Compound, Space group, System, Theory, Remark, Result, experimental value
SnSc₂PbO₆, R3, -, hybrid DFT (HSE06), -, computed VBM–CBM gap 3.53 eV, -
InYN₂, P4/mmm, "(110)-oriented surface, 4.8 Å film", DFT (PBE), -, WF 3.56 eV, -
Ni₂CoSi₆, I4/mmm, -, DFT (PBE), -, DOS near E_F (about ±0.2 eV) 0.168 states/eV per atom, -
AlGe₁₀Si, P1, far pair, PET-MAD-S 1.6 (machine-learned potential), -, pair interaction energy (negative = attractive) 0.250 eV, -
ordered Hf₀.₆Zr₀.₄N, R-3m, -, DFT (r2SCAN), -, DOS near E_F (about ±0.4 eV) 0.304 states/eV per atom, -
ordered MoGe₀.₅Si₁.₅, Amm2, "point defect In_Si (next to 3 Ge, 5 Mo and 2 Si), 16.7% In", DFT-LDA, -, DOS near E_F (about ±0.4 eV) 0.272 states/eV per atom, -
α-cristobalite SiO2, P41212, -, DFT (PBEsol), -, K_0 13 GPa, "bulk modulus 16.4 GPa (α-cristobalite, 298 K, adiabatic)"
ordered Hf₀.₅Zr₀.₅SiO₄, I-4m2, "point defect Ga_Si (site 1 of 2), 1 in 6", SCAN, "doubtful: the moment doesn't fit the electron count, so bands are partly filled on this k-mesh", total spin magnetic moment of the cell 0.830 μ_B; maximum site-projected spin moment 0.087 μ_B, -